| formula | symmetry | system | theory | remark | result |
|---|---|---|---|---|---|
| HZO | Pc | Si–vacancy defect pair (Si_{Hf}–V_{O}), polar orthorhombic phase, Hf and Zr in alternate (001) planes, charge +2, at a 3-fold site of O, C1 symmetry, local vibrational mode: the highest of 2, mainly a stretch of O-Si | PBEsol at r2SCAN's lattice | its lab check passed, but had no case like this | ω_harm 806 cm^-1 |
| clean Ir(111) | - | band of the bend of CH bonded to two C and Ru (the 5th highest in wavenumber of 5 such; 3 modes per cell) at the reacting site after the step Ru(EtCp)2 → C14H17Ru* + H* (Ru(EtCp)2 dissociates at a C-H bond of an ethyl's CH3), 1.0 nm² per periodic cell | rev-vdW-DF2 | such values missed their lab check in r2SCAN+rVV10; the product may have lower forms | intensity-weighted average harmonic wavenumber 797 cm^-1 |
| alpha-cristobalite SiO2 (101) surface carrying 4.9 × 10¹⁴ single silanols/cm² | - | band of the bend of OH bonded to Si (the lower in wavenumber of 2 such; one mode per cell) at the reacting site before the step O-Ru(EtCp)* + N2H4 → O-Ru(NHNH2)* + EtCpH (earlier: Ru(EtCp)(dmpd) binds at O-H and loses dmpd as Hdmpd; dmpd = 2,4-dimethylpentadienyl), 1.6 nm² per periodic cell | r2SCAN+rVV10 | such values missed their lab check in r2SCAN+rVV10 | harmonic vibrational wavenumber ν̃ 991 cm^-1 |
| hexagonal gallium nitride | - | Li–Sc defect pair (Li_{Ga}–Sc_{Ga}), charge -2, Cs symmetry, local vibrational mode: the 5th highest of 9, mostly of atoms other than the defect's Li, in a phonon gap | r2SCAN | its lab check passed, but had no case like this | ω_harm 503 cm^-1; harmonic wavenumber ν̃ of the ⁶Li-labeled defect (⁶Li replacing ⁷Li) 503 cm^-1; ν̃_harm (¹⁴N → ¹⁵N at an N 2.03 Å from the defect Li) 497 cm^-1 |
| clean Ru(0001) | - | band of the rock of CH3 bonded to three Ru (the higher in wavenumber of 2 such; one mode per cell) at the reacting site after the step GaMe3 → GaMe2* + Me*, 1.0 nm² per periodic cell | r2SCAN+rVV10 | such values missed their lab check in r2SCAN+rVV10; the product may have lower forms | harmonic vibrational wavenumber ν̃ 472 cm^-1; harmonic frequency with H replaced by D 355 cm^-1 |
| hydroxyl-terminated monoclinic HfO2(-111) with 2.3 terminal and 2.3 bridged OH per nm² | - | band of the bend of OH bonded to two Hf (the 2nd highest in wavenumber of 4 such; one mode per cell) at the reacting site after the step O-H* + Si(nPr)Cl3 → O-Si(nPr)Cl2* + HCl, 1.3 nm² per periodic cell | rev-vdW-DF2 | such values missed their lab check in r2SCAN+rVV10; the product may have lower forms | harmonic vibrational wavenumber ν̃ 993 cm^-1 |
| H-terminated Si(100)-(2×1) (one H per dimer atom) | - | band of the bend of CH bonded to two C (the 6th highest in wavenumber of 9 such; one mode per cell) at the reacting site after the step Si-H* + SiPh(OMe)3 → Si-SiPh(OMe)2* + MeOH, 1.2 nm² per periodic cell | r2SCAN+rVV10 | the product may have lower forms | harmonic vibrational wavenumber ν̃ 939 cm^-1; harmonic frequency with H replaced by D 767 cm^-1 |
| clean Mo(110) | - | band of the symmetric C-H stretch of CH2 bonded to C and Ru (mixed with the antisymmetric C-H stretch of CH3 bonded to C; 2 modes per cell) at the reacting site after the step Ru(dmbd)(CO)3 → Ru(dmbd)(CO)2* + CO* (dmbd = 2,3-dimethylbutadiene), 1.1 nm² per periodic cell | r2SCAN+rVV10 | such values missed their lab check in r2SCAN+rVV10; the product may have lower forms | intensity-weighted average harmonic wavenumber 3109 cm^-1; anharmonic frequency (Morse estimate) 2982 cm^-1; harmonic frequency with H replaced by D 2259 cm^-1 |
| β-silicon nitride | P63/m | P–O defect pair (P_{Si}–O_{i}), charge 0, Cs symmetry, local vibrational mode: the highest of 3, mainly a stretch of P-O | r2SCAN | - | ω_harm 1194 cm^-1; harmonic LVM frequency with the defect's ¹⁶O replaced by ¹⁸O 1155 cm^-1 |
| clean Ge(100)-p(2×2) with buckled dimers | - | band of the twist of CH2 bonded to C and N (mixed with the rock of CH3 bonded to C; 4 modes per cell) at the reacting site after the step Hf(NEtMe)4 → Hf(NEtMe)3* + NEtMe*, 1.3 nm² per periodic cell | PBEsol | another conformer than in r2SCAN+rVV10; the product may have lower forms | intensity-weighted average harmonic wavenumber 1257 cm^-1 |
| cubic indium phosphide | F-43m | H–H defect pair (H_{i}–H_{i}), charge 0, D2d symmetry, local vibrational mode: the highest of 3, mainly a stretch of H-H | r2SCAN | - | ω_harm 4164 cm^-1; vibrational wavenumber in the harmonic approximation using a cell with 64 sites and a single k point 4183 cm^-1; harmonic LVM frequency ω after D substitution of both H atoms in the defect 2945 cm^-1 |
| zinc-blende ZnS(110) slab bearing two intact H2S, one SH and one H for every three surface Zn atoms | - | band of the antisymmetric C-H stretch of CH3 bonded to Si (6 modes per cell) at the reacting site after the step S-H* + SiMe3(NMe2) → S-SiMe3* + HNMe2, 1.2 nm² per periodic cell | rev-vdW-DF2 | the product may have lower forms | intensity-weighted average harmonic wavenumber 3014 cm^-1 |
| clean Co(0001) | - | band of the symmetric Co-O stretch of O bonded to three Co (one mode per cell) at the reacting site after the step MoO2Cl2 → MoOCl2* + O*, 0.8 nm² per periodic cell | PBEsol | such values missed their lab check in r2SCAN+rVV10; the product may have lower forms | harmonic vibrational wavenumber ν̃ 553 cm^-1 |
| clean Rh(111) | - | band of the skeletal bend at CH bonded to two C and Rh (mixed with the skeletal bend at Rh bonded to two C and 9 Rh; bend of CH bonded to two C and Rh; the highest in wavenumber of 3 such; one mode per cell) at the reacting site after the step RuCp2 → Ru(C5H5)* + C5H5*, 1.0 nm² per periodic cell | PBEsol | such values missed their lab check in r2SCAN+rVV10; the product may have lower forms | harmonic vibrational wavenumber ν̃ 739 cm^-1 |
| amorphous InGaZnO4 with 6.9 OH per nm² | - | band of the bend of OH bonded to Ga and In (mixed with the antisymmetric deformation of SiH3 bonded to O; the higher in wavenumber of 2 such; 2 modes per cell) at the reacting site before the step O-H* + O-SiH3* → (O)2SiH2* + H2 (earlier: SiH3(NiPr2) binds at O-H and loses NiPr2 as HNiPr2), 1.2 nm² cell | r2SCAN+rVV10 | such values missed their lab check in r2SCAN+rVV10; one small patch, and a learned potential made the glass | intensity-weighted average harmonic wavenumber 974 cm^-1; harmonic frequency with H replaced by D 719 cm^-1 |
| zinc-blende GaP | F-43m | N on P's site next to Te on P's site, charge +1, Cs symmetry, local vibrational mode: the 3rd highest of 3 | RPBE at r2SCAN's lattice | - | vibrational wavenumber in the harmonic approximation using a cell with 64 sites and a single k point 466 cm^-1 |
| amorphous Al2O3 with 7.2 OH/nm² | - | band of the symmetric Al-O stretch of OH bonded to two Al (one mode per cell), 1.1 nm² per periodic cell | r2SCAN+rVV10 | such values missed their lab check in r2SCAN+rVV10; one small patch, and a learned potential made the glass; less sure, as it couples to atoms that were held | harmonic vibrational wavenumber ν̃ 632 cm^-1 |
| CuAu-I ordered InGaAs2 | P-4m2 | C–Te defect pair (C_{As}–Te_{As}), In and Ga in alternate (001) planes (the real alloy is mostly random), charge 0, Cs symmetry, local vibrational mode: the highest of 3, mainly a stretch of Ga-C | r2SCAN | - | ω_harm 574 cm^-1; vibrational wavenumber in the harmonic approximation using a cell with 64 sites and a single k point 583 cm^-1; ω_harm (¹²C → ¹³C at the defect's C) 553 cm^-1 |
| bare Cu(111) | - | band of the bend of CH bonded to two C and Cu (mixed with the bend of CH bonded to two C; the 2nd highest in wavenumber of 8 such; one mode per cell) at the reacting site after the step RuCp2 → Ru(C5H5)* + C5H5*, 0.9 nm² cell | rev-vdW-DF2 | such values missed their lab check in r2SCAN+rVV10; the product may have lower forms | harmonic vibrational wavenumber ν̃ 1224 cm^-1 |
| otherwise clean Si0.25Ge0.75(001)-2×1 | - | band of the bend of SiH bonded to two Ge and Si (4 modes per cell) at the reacting site before the step H* + H* → H2(g) (at the two atoms of one dimer (Si-H and Si-H)), 2.5 nm² per periodic cell | rev-vdW-DF2 | - | intensity-weighted average harmonic wavenumber 580 cm^-1 |
| cubic zinc selenide | - | P incorporated on the Se sublattice, charge -1, Td symmetry, local vibrational mode: the only one, 3-fold degenerate | RPBE at r2SCAN's lattice | - | vibrational wavenumber in the harmonic approximation using a cell with 64 sites and a single k point 374 cm^-1 |